Simulation summary

| Crystal | Symmetry | System | Functional | Remark | Result | expt. |
|---|---|---|---|---|---|---|
| monoclinic cobalt diarsenide | - | spin polarisation off | r2SCAN+rVV10 | - | E_form -0.31 eV per atom | CoAs2 (P21/c): formation enthalpy -92.1 kJ/mol |
| Ti4Cr2InGe | P-4m2 | - | r²SCAN | - | crystal density 6.11 g cm⁻³; ΔE vs. competing phases 98 meV/atom; cohesive energy 4.24 eV per atom; density of states at the Fermi energy 0.46 per eV per atom | - |
| Fe2SBr2 | Cmc21, #36 | - | r2SCAN+rVV10 | - | E_form -0.61 eV per atom | - |
| Sn4Pd4Fe3Ti4 | P-43m, #215 | - | r²SCAN | the magnetic order is undecided | highest magnetic moment on any atom 2.42 Bohr magnetons; μ_0M 0.08 T; Fermi-level spin polarization magnitude 6 %; energy gain of the FM state over the most stable alternative spin configuration -23 meV per magnetic atom | - |
| Ir6Fe11La2 | R-3m, #166 | - | r²SCAN | - | E_form -0.14 eV per atom | - |
| Sr3O2 | P4/mmm, #123 | - | PET-OMat, harmonic, on a structure that the potential relaxed and DFT didn't | - | lowest Γ-point optical phonon frequency from a machine-learned potential (negative if imaginary) 10 cm⁻¹; highest zone-centre mode wavenumber from an ML force field neglecting LO/TO splitting 406 cm⁻¹; minimum phonon frequency over cell-doubling q-points with a machine-learned interatomic potential (negative values denote imaginary frequencies) -4 cm⁻¹; maximum phonon frequency (machine-learning potential) 414 cm⁻¹ | - |
| V3Te2Se | Pmmn | - | r2SCAN+rVV10 | - | volume 24.1 Å³ per atom | - |
| Cu2BeO3 | I-4m2 | - | HSE06 | - | volume 9.4 Å³ per atom | - |
| Ni4CoSc | F-43m, #216 | - | r2SCAN, harmonic | - | frequency of the lowest-lying optic mode at the Brillouin-zone centre (r²SCAN, imaginary taken as negative) 99 cm⁻¹; highest zone-centre mode frequency from r²SCAN, neglecting LO–TO splitting 390 cm⁻¹; ω_min at cell-doubling q-points (r2SCAN, negative if imaginary) 87 cm⁻¹; max. imag. phonon freq. (r2SCAN, listed as negative, 0 if none) 0 cm⁻¹; maximum phonon frequency (r2SCAN) 390 cm⁻¹; r²SCAN mean phonon frequency 189 cm⁻¹ | - |
| Cd3Cu7Ni5Sc3 | P3m1, #156 | - | r²SCAN | - | direction-averaged CLTE at 300 K (full QHA with r2SCAN) 14.3 ppm/K; degree of cancellation of the positive thermal expansivity contribution by negative-γ phonon modes at T = 300 K (r2SCAN meta-GGA) 0.00 % | - |
| ZnPdIrRuNiY | Cm, #8 | - | r²SCAN | the magnetic order is undecided | highest magnetic moment on any atom 0.43 Bohr magnetons; μ_0M 0.01 T; Fermi-level spin polarization magnitude 1 %; energy gain of the FM state over the most stable alternative spin configuration 0.0 meV per magnetic atom | - |
| TaInS4 | P21/c, #14 | - | r2SCAN+rVV10 | - | E_form -0.91 eV per atom | - |
| Y4FeAs4O | R-3m | - | r2SCAN+rVV10 | - | volume 21.2 Å³ per atom | - |
| HfZnN | Pc, #7 | - | r²SCAN | - | volume 12.8 Å³ per atom | - |
| Si3O4 | C222, #21 | - | r²SCAN | - | E_form -2.38 eV per atom | - |
| CoSr2O4 | P21/c, #14 | - | r²SCAN | - | E_form -2.31 eV per atom | - |